{"formula": "AlBaPdSr(11-20) surface", "sg": "R3m, No. 160", "case": "6.6 Å thick", "xc": "HSE06 hybrid DFT", "theoretical energy gap [eV]": 0.0}
{"formula": "ordered AgTe0.5S1.5", "sg": "Cc, No. 9", "xc": "r2SCAN meta-GGA", "theoretical energy gap [eV]": 1.6}